Formula  Case  Theory  Remark  Initial-state O 1s binding-energy shift (relative to its element's mean in the defect-free film) [eV]  Initial-state O 1s binding-energy shift (relative to the same atom without the defect) [eV]
low-density amorphous InGaZnO4 (5.53 g/cm³)  O atom (bonded to 1 In, 1 Ga and 1 Zn; to 2 In, 1 Ga and 1 Zn without the defect; 1.72 Å from the defect) at an O vacancy (charge +2; the missing O was bonded to 2 Ga and 1 Zn; nearest metals Ga at 1.8 Å, Zn at 2.0 Å, Ga at 2.1 Å, Ga at 3.3 Å and Ga at 3.7 Å)  r2SCAN  not checked against measurements; a learned potential made the glass; without the cell's charged background, about 0.2 eV higher per unit of positive charge; with the core hole its sign may differ  0.10  0.50